{"compound": "a-SiO₂ with 4.1 OH/nm²", "system": "reaction O-H* + SiPh(OMe)3 → O-Si(OMe)3* + C6H6 (first ligand exchange), A = 1.45 nm² per surface cell", "method": "rev-vdW-DF2//r2SCAN+rVV10", "remark": "not checked against measurements; one patch of a glass that a learned potential made", "adsorption energy before reaction, E(adsorbed) − E(separated) [eV]": -1.37, "net reaction energy including product desorption, from separated reactants to separated products [eV]": -1.87, "reaction energy at the most stable site found, from separated reactants to separated products [eV]": -1.94, "reaction energy ΔE, separated reactants → adsorbed products (before desorption) [eV]": -2.00, "desorption energy E_des (gaseous product) [eV]": 0.13}
{"compound": "otherwise H-covered Si(110)", "system": "reaction SiHCl3(g) → SiCl3* + H* (dissociative adsorption) at two top atoms that surface each other across a trough (bare Si and bare Si), 1.25 nm² cell", "method": "RPBE//r2SCAN+rVV10", "remark": "not checked against measurements", "adsorption energy before reaction, E(adsorbed) − E(separated) [eV]": 0.28, "energy of the product relative to the separated reactants [eV]": -1.52}
{"compound": "(0001) surface of β-Si₃N₄ terminated by OH (6.0 nm⁻²) and NH (6.0 nm⁻²)", "system": "etch step (*N)SiF3 + HF(g) → *NH + SiF4(g) (HF breaking the last Si-N back bond; once the site has reacted with 2 HF), simulation cell of 1.50 nm²", "method": "RPBE//r2SCAN+rVV10", "remark": "not checked against measurements; the reference surface relaxed to a lower form; the surface is metastable, as it has a lower form", "E_ads = E(surface + reactant) − E(surface) − E(reactant) [eV]": -0.36, "reaction energy ΔEr (free reactants → free products) [eV]": -1.20, "energy of the adsorbed products relative to the separated reactants [eV]": -0.98, "desorption energy E_des of the volatile product [eV]": -0.22}
{"compound": "clean monoclinic HfO₂(001) surface", "system": "etch step SOCl2(g) → Cl (on 2 Hf) + SOCl (on 2 Hf and 1 O) (SOCl2 breaking its S-Cl bond), surface area of 1.06 nm² per cell", "method": "ωB97M-V//r2SCAN+rVV10", "remark": "not checked against measurements; the surface is metastable, as it has a lower form", "E_ads of the reactant prior to reaction (more negative = stronger binding) [eV]": -1.46, "E(product) − E(separated reactants) [eV]": -3.50}
{"compound": "clean Si(001)-(2×1) surface with one Ge substituted just below the reaction site", "system": "reaction SiH2Cl2(g) → SiHCl2* + H* (dissociative adsorption) at the two atoms of one dimer (bare Si and bare Si), A = 2.36 nm² per surface cell", "method": "rev-vdW-DF2//r2SCAN+rVV10", "remark": "not checked against measurements", "adsorption energy before reaction, E(adsorbed) − E(separated) [eV]": -0.46, "energy of the product relative to the separated reactants [eV]": -2.18}
{"compound": "a-InGaZnO₄ with 6.9 OH/nm²", "system": "reaction O-WF5* + H2O → O-WF4(OH)* + HF (co-reactant's ligand exchange; following O-H* + WF6 → O-WF5* + HF; the grafted W is bonded to one O and one OH of the surface), A = 1.16 nm² per surface cell", "method": "ωB97M-V//r2SCAN+rVV10", "remark": "not checked against measurements; one patch of a glass that a learned potential made", "adsorption energy before reaction, E(adsorbed) − E(separated) [eV]": -0.93, "net reaction energy including product desorption, from separated reactants to separated products [eV]": -0.03, "reaction energy ΔE, separated reactants → adsorbed products (before desorption) [eV]": -0.47, "desorption energy E_des (gaseous product) [eV]": 0.45}